Calculated properties

crystal, space group, case, functional, remark, result
rhombohedral CoCuO3, "R-3, no. 148", -, PBEsol, without LO-TO splitting, highest zone-center phonon 610 cm⁻¹
RbKS, Pnma, "(110) surface, 10.6 Å film", MGGAC, -, ionization energy 3.2 eV
Si11C, Pmm2, "As substituting for Si (site 5 of 7), 1 in 44", vdW-DF-cx, -, theoretical gap between filled and empty levels 0.000 eV
tetragonal Mn2Fe9Co5, "P4/mmm, no. 123", "neutral manganese vacancy defect (Vac(Mn)) (site 1 of 2), 32-atom cell, from the pure elements", MACE-MPA-0 (machine-learned potential), -, formation energy 1.5 eV
orthorhombic PdTe2, "Pnma, no. 62", "neutral tellurium vacancy defect (Vac(Te)) (site 2 of 2), 24-atom cell, Te-rich", SG4, doubtful: it includes the strain energy of another functional's geometry, formation energy 1.6 eV
triclinic SnAu2F8, "P-1, no. 2", -, rVV10, -, formation energy -1.6 eV per atom
rhombohedral RhPt2Sn4(10-11), "R-3m, no. 166", 10.9 Å film, HSE06, -, theoretical band gap 0.0 eV
CoNi, P-6m2, "(11-20) surface, 7.3 Å film", PBEsol, -, work function 4.5 eV
tetragonal double perovskite Sr2ZnWO6, -, -, r²SCAN, -, lattice constant a 5.575 Å; lattice constant c 8.031 Å
alpha-Li2O, -, "phosphorus at the oxygen position (P(O)), 1 in 16", r²SCAN, -, substitution energy 7.7 eV
Hf2TaSe6, R-3, "sheet, 1 layer", r2SCAN+rVV10, -, work function 5.0 eV
monoclinic Zn3Cd5S8, "Pm, no. 6", -, Stillinger-Weber (force field), -, volume 23 Å³ per atom
NiTa2S6, C2/m, "sheet, 2 layers", r2SCAN+D3(BJ), -, density of states within about 0.2 eV of the Fermi level 0.127 states/eV per atom
BeZn2Te3, -, "(100)-oriented film, about 8 Å thick ({110} on the underlying cubic axes), with S for the outermost Te", HISS, -, theoretical band gap 2.7 eV
Cs2PdTe2, Pbam, "Au substituting for Pd, 1 in 8", HSE06, -, theoretical widest gap near the Fermi level 1.087 eV; theoretical gap between filled and empty levels 0.000 eV
tetragonal NbCoAl, "I4mm, no. 107", "manganese at the niobium position (Mn(Nb)), 1 in 9", SevenNet-l3i5 (machine-learned potential), -, substitution energy 0.1 eV
tetragonal Zn5S4Se(100), "I-4m2, no. 119", 5.7 Å film, PBEsol, -, surface energy 0.5 J/m²
cubic Mg7In, "Fm-3m, no. 225", "gallium at the indium position (Ga(In)), 1 in 8", PBEsol, doubtful, density of states within about 0.4 eV of the Fermi level 0.414 states/eV per atom
trigonal MgHg2ZnTe4, "P3m1, no. 156", "gold at the zinc position (Au(Zn)), 1 in 4", r²SCAN, -, substitution energy 1.4 eV
orthorhombic LaPd4Ga, "Cmmm, no. 65", "tin at the gallium position (Sn(Ga)), 12.5% Sn", PBEsol, -, density of states within about 0.4 eV of the Fermi level 0.376 states/eV per atom
trigonal BaSbAsO6, "P312, no. 149", "neutral native arsenic interstitial (As(i)), 27-atom cell, from the pure elements", SCAN+rVV10, doubtful: it includes the strain energy of another functional's geometry, formation energy 4.0 eV
orthorhombic Sr2TaNb4CO8, "Imma, no. 74", close pair, HSE06, doubtful: it includes the strain energy of another functional's geometry, interaction energy of the pair (negative for attraction) 1.823 eV
tetragonal Li2BeSiTe4, "I-4, no. 82", -, HSE06, -, theoretical widest gap near the Fermi level 2.203 eV; theoretical gap between filled and empty levels 2.203 eV
orthorhombic Y2FeIr4P3, "C222, no. 21", "ruthenium at the iridium position (Ru(Ir)) (site 2 of 3), 1 in 12", r²SCAN, -, substitution energy -0.3 eV
hexagonal Fe3Ni13, "P-6m2, no. 187", "palladium at the nickel position (Pd(Ni)) (next to 12 Ni), 1 in 39", r²SCAN, -, density of states within about 0.4 eV of the Fermi level 0.789 states/eV per atom; spin polarisation near the Fermi level -63.57 %; net spin moment of the cell 53.71 μB; largest spin moment on one atom 3.113 μB
monoclinic Hf2ZrTi2S10, "C2/m, no. 12", "two-dimensional crystal, 1 layer", rev-vdW-DF2, -, theoretical smallest direct gap 0.500 eV
orthorhombic PdPtF8, "Imm2, no. 44", -, LDA, doubtful: it relaxed to a cell whose proportions differ from the given one's by over 8%, hole mass (harmonic mean over directions) 2.399 m_e; energy of mixing from PdF4 and PtF4 in the I41md structure -12.05 meV/atom
hexagonal BaNi2Si(11-20), "P6_3/mmc, no. 194", 10.0 Å film, HSE06, doubtful, density of states within about 0.2 eV of the Fermi level 0.542 states/eV per atom
rhombohedral Pd3S2(10-11), "R32, no. 155", 4.4 Å film, TM, doubtful: it includes the strain energy of another functional's geometry, surface energy 0.8 J/m²
Sc3IrGa2Al3, P-62m, "(10-10) surface, 11.5 Å film", r²SCAN, -, work function 3.6 eV
Zr2TaFe, -, "(110)-oriented film, about 9 Å thick, with Mn for the outermost Fe", HSEsol, -, work function 4.2 eV
K2LiGaAs2, Cmce, "Pb substituting for Ga, 1 in 4", LDA, doubtful, net spin moment of the cell 0.355 μB; largest spin moment on one atom 0.054 μB